Computed values

Formula; Case; Method; Remark; Result
reaction MoO2(acac)2* → MoO(acac)2* + O* on Mo(110) precovered with 5.7 CH3 per nm²; 1.75 nm² cell, acac: acetylacetonate; RPBE//rev-vdW-DF2; no saddle, and the path may rise further; "peak energy of the proposed reaction pathway with respect to the adsorbed reactant 0.36 eV; apparent activation energy along the proposed path, relative to the reactant in the gas phase 0.21 eV"
surface reaction CpAl(CH3CH(CH2)CH3)2(ads) → Al(CH3CH(CH2)CH3)2(ads) + Cp(ads) on Al/Rh-terminated RhAl(110); -; RPBE//rev-vdW-DF2; "an adsorbate's ring lies on the surface, and has nearly left its metal; no saddle was found on the path"; peak energy of the proposed reaction pathway with respect to the adsorbed reactant 0.00 eV
the reaction AlH(CH3)2Cl* → Al(CH3)2Cl* + H* on Al/Cu-terminated θ-CuAl2(101); -; RPBE//rev-vdW-DF2; "a bond is so stretched that an adsorbate may be little more than its pieces; no saddle was found on the path"; peak energy of the proposed reaction pathway with respect to the adsorbed reactant 0.33 eV
reaction Ru(cymene)(chd)* → Ru(cyclo[CH2CHCHCHCHCH])(cymene)* + H* on Ru(10-15) precovered with 11.8 H per nm²; 1.69 nm² cell, chd: 1,3-cyclohexadiene, cymene: p-cymene; optB88-vdW//rev-vdW-DF2; "the same calculation in rev-vdW-DF2 missed its lab check on clean surfaces' barriers; an adsorbate's ring lies on the surface, and has nearly left its metal; an adsorbed state may be short-lived; it may split as it lands; no saddle, as the path falls straight to the products"; peak energy of the proposed reaction pathway with respect to the adsorbed reactant 0.17 eV
H transfer to the surface, SiHOC(CF3)(CHC(CF3)(O))* → SiOC(CF3)(CHC(CF3)(O))* + H*, on Ir(100); -; RPBE//rev-vdW-DF2; "the barrier may be far too high, as the top wasn't joined to the reactant; no saddle, as the path falls straight to the products"; peak energy of the proposed reaction pathway with respect to the adsorbed reactant 0.64 eV
the reaction Mo(CO)5* → Mo(CO)4* + CO* on Mo/Si-terminated tetragonal MoSi2(110); -; rev-vdW-DF2; "this method missed its lab check; a pose with a barely broken bond is lower; the barrier may be far too high, as the path may not begin at the reactant's lowest pose; no saddle, as the path falls straight to the products"; peak energy of the proposed reaction pathway with respect to the adsorbed reactant 0.30 eV
adsorbed Rh(acac)(CO)2 → adsorbed Rh(CO)2 + adsorbed acac on Rh(111) pre-covered by CO at 7.6 nm⁻²; 1.57 nm² cell, acac: acetylacetonate; rev-vdW-DF2; "this method missed its lab check on clean surfaces' barriers; the barrier may be far too high, as the path may not begin at the reactant's lowest pose; the barrier may be far too high, as the top wasn't joined to the reactant; no saddle, as the path falls straight to the products"; "peak energy of the proposed reaction pathway with respect to the adsorbed reactant 1.34 eV; apparent activation energy along the proposed path, relative to the reactant in the gas phase -1.04 eV"
breakdown of Al(CH3)Cl2 already adsorbed on cobalt (0001) into AlCl2* and CH3*; -; optB88-vdW//rev-vdW-DF2; "the same calculation in rev-vdW-DF2 missed its lab check; a bond is so stretched that an adsorbate may be little more than its pieces; the barrier may be far too high, as the path may not begin at the reactant's lowest pose; no saddle, as the path falls straight to the products"; peak energy of the proposed reaction pathway with respect to the adsorbed reactant 0.38 eV
Si3H8(a) → SiH3SiH2(a) + SiH3(a), Ti5Si3(0001), Si/Ti termination; -; RPBE//rev-vdW-DF2; "the program warned about an electronic state; it probably has a faster way to split; no saddle, as the path falls straight to the products"; "peak energy of the proposed reaction pathway with respect to the adsorbed reactant 0.19 eV; apparent activation energy along the proposed path, relative to the reactant in the gas phase -1.28 eV"
HfSi(210) surface reaction SiI2N(CH3)2* → SiIN(CH3)2* + I* (Si-terminated slab, cell edges b < c < a); -; rev-vdW-DF2; "this method missed its lab check; no saddle, as the path falls straight to the products"; peak energy of the proposed reaction pathway with respect to the adsorbed reactant 0.11 eV
reaction Al(CH3CH(CH2)CH3)2(CH3)* → Al(CH3CH(CH2)CH3)(CH3)* + CH3CH(CH2)CH3* on Al-terminated D023-ZrAl3(110); -; rev-vdW-DF2; "this method missed its lab check; no saddle, as the path falls straight to the products"; "peak energy of the proposed reaction pathway with respect to the adsorbed reactant 0.12 eV; apparent activation energy along the proposed path, relative to the reactant in the gas phase -1.33 eV"
the reaction Sc(Me-amd)Cp2* → Sc(cyclo[CCHCHCHCH])(Me-amd)(Cp)* + H* on Al/Sc-terminated Al3Sc(111) precovered with 10.3 Sc per nm²; 2.03 nm² cell, Me-amd: N,N'-dimethylacetamidinate; rev-vdW-DF2; "this method missed its lab check on clean surfaces' barriers; the program warned about an electronic state; an adsorbate's ring lies on the surface, and has nearly left its metal; an adsorbed state may be short-lived; it may split as it lands; the barrier may be far too high, as the path may not begin at the reactant's lowest pose; the surface itself rearranges; the barrier may be far too high, as the top wasn't joined to the reactant; no saddle, as the path falls straight to the products"; peak energy of the proposed reaction pathway with respect to the adsorbed reactant 0.37 eV
Si3H8* → SiH3SiH2SiH2* + H* step on NiSi(111) with Ni/Si termination and a dmap precoverage of 1.9 nm⁻²; 1.54 nm² cell, dmap: 1-dimethylamino-2-propoxide; optB88-vdW//rev-vdW-DF2; "the same calculation in rev-vdW-DF2 missed its lab check on clean surfaces' barriers; an adsorbed state may be short-lived; it may split as it lands; the layer has a lower arrangement that the search missed; getting through the layer probably has a higher barrier; no saddle, as the path falls straight to the products"; peak energy of the proposed reaction pathway with respect to the adsorbed reactant 0.47 eV